{"compound": "gas-phase dissociation InHMeCl → InHMe + Cl", "method": "ωB97M-V//ωB97X-D3(BJ)", "remark": "not checked against measurements", "bond dissociation energy at 0 K [eV]": 4.29}
{"compound": "NH3 adsorbed on bare NiAl(110)", "system": "coverage 1.08 per nm², intact", "method": "rev-vdW-DF2", "remark": "the same calculation in r2SCAN+rVV10 missed its lab check", "adsorption energy (negative if bound) [eV]": -0.88}
{"compound": "individual Y atom on a free-standing 1H-MoS2 membrane with a defect cut from its upper face by removing one Mo and three S atoms bonded to it", "system": "where it lands from above, in a periodic sheet of 77 atoms", "method": "HSE06+rVV10 on r2SCAN+rVV10 geometries", "highest filled level relative to the vacuum (on the atom's side) [eV]": -5.90, "lowest empty level relative to the vacuum (on the atom's side) [eV]": -5.13}
{"compound": "gas-phase dissociative electron attachment e⁻ + AlMe(NHtBu) → Al(NHtBu) + CH3⁻", "method": "PBE0-D3(BJ)//ωB97X-D3(BJ)", "remark": "not checked against measurements", "thermochemical threshold energy at 0 K [eV]": 1.84}
{"compound": "4H-SiC (P63mc) with As on 1.56% of the C sites (7.6×10²⁰ cm⁻³)", "system": "periodic array of neutral dopants, site beside 4 Si (hexagonal), at the undoped r2SCAN lattice, site symmetry 3m, no spin-orbit coupling", "method": "LAK on r2SCAN geometries", "remark": "not checked against measurements; another form is close in energy, and other methods may prefer it", "shift of the valence band edge on doping (aligned at the host's cores) [eV]": 0.037, "spectral weight kept by the valence band edge [%]": 93, "share of the valence band edge on As [%]": 4.6, "shift of the conduction band edge on doping (aligned at the host's cores) [eV]": -0.099, "spectral weight kept by the conduction band edge [%]": 91, "share of the conduction band edge on As [%]": 1.5}
{"compound": "amorphous gallium-zinc oxide (1:1 Ga:Zn)", "system": "O atom (neighbours Ga at 1.82 Å (which has 3 O), Ga at 1.85 Å (4 O), Zn at 2.10 Å (4 O); 1.46 Å from the defect) at an O vacancy (charge +1; the missing O was bonded to 3 Ga; nearest metals Ga at 1.8 Å, Ga at 2.0 Å, Ga at 2.1 Å, Zn at 3.3 Å and Zn at 3.6 Å)", "method": "r²SCAN", "remark": "not checked against measurements; a learned potential made the glass; this form is never the stable one in HSE06", "isotropic ¹⁷O hyperfine coupling [MHz]": -56.1, "principal ¹⁷O hyperfine value (smallest in size) [MHz]": -38.1, "principal ¹⁷O hyperfine value (middle in size) [MHz]": -38.7, "principal ¹⁷O hyperfine value (largest in size) [MHz]": -91.4}
{"compound": "Mo(s) formation from Mo(CO)6(g) and 6 N2O(g) with 6 CO2(g) and 6 N2(g) as by-products", "method": "r2SCAN+rVV10//rev-vdW-DF2", "remark": "this method missed its lab check, putting depositions too far uphill", "electronic reaction energy [eV]": -16.60, "reaction free energy with each gas at 1 bar (200 °C) [eV]": -19.85, "reaction free energy with each gas at 1 bar (300 °C) [eV]": -20.48, "reaction free energy with each gas at 1 bar (400 °C) [eV]": -21.11}
{"compound": "B2 LaIn", "method": "RPBE", "remark": "the lattice has imaginary phonons at 295 K in one or more functionals", "lattice constant a [Å]": 4.008, "experiment": "a = 3.985 Å (CsCl type, 298 K)"}
{"compound": "the Σ3 (33-1)/(1 1 13)[1-10] asymmetric tilt grain boundary in fcc Cu", "method": "r²SCAN", "remark": "this method missed its lab check", "grain boundary energy [J/m²]": 0.575, "excess volume per area [Å]": 0.12}
{"compound": "amorphous InGaZnO4", "system": "Zn atom (bonded to 5 O; 3.88 Å from the defect) at an O vacancy holding one H (charge -1; as H on metal; the missing O was bonded to 1 In, 1 Ga and 2 Zn; nearest metals Ga at 1.7 Å, Zn at 2.0 Å, Zn at 2.4 Å, In at 3.1 Å and Ga at 3.2 Å)", "method": "r²SCAN", "remark": "such values missed their lab check; a learned potential made the glass; it may ionize in a larger cell; metals trap two of the electrons, and in HSE06 such forms are almost never as stable as charge +1", "quadrupole coupling C_Q of ⁶⁷Zn [MHz]": 8.7, "field-gradient asymmetry η": 0.74}
{"compound": "bare GaN(10-10) surface", "system": "surface N atom (bonded to 3 Ga, and to Si of the adsorbate; 0.1 Å above the adsorbate-free surface's top heavy atom) beside reacted SiH2Cl2 (split into ClH2Si (on Ga and N) and Cl (on Ga)), coverage 1.01 per nm²", "method": "PBEsol ΔSCF on r2SCAN+rVV10 geometries", "remark": "its lab check passed, but had no case like this; other products may be lower", "core-level N 1s binding energy (from the vacuum level of the adsorbate-free surface, calibrated to one measured line) [eV]": 402.81, "core-level N 1s binding-energy shift (relative to the substrate's own line) [eV]": 0.73}
{"compound": "bare MgO(100) surface", "system": "intact adsorbed CF2, coverage 0.71 per nm²", "method": "r2SCAN on r2SCAN+rVV10 geometries", "remark": "at best metastable, as a reacted form is lower", "shift of the vacuum level by the adsorbate (relative to the adsorbate-free surface) [eV]": 0.54}